First-principles data

At the DFT-HSE06 level, an O dangling bond (backed by one Si) with added CH3 near the interface of SiO2 on Si(001) (4.0 Å into the amorphous SiO2 from interface 1) (remark: one site in one model; the site was built around H, so may be tight; a lower structure may be missing; not checked against measurements) shows a binding energy (positive if bound) relative to a free CH3 radical (Fermi level at the VBM of Si) of 3.11 eV, a binding energy (positive if bound) relative to a free CH3 radical (Fermi level at mid-gap of Si) of 2.55 eV and a binding energy (positive if bound) relative to a free CH3 radical (Fermi level at the CBM of Si) of 1.98 eV.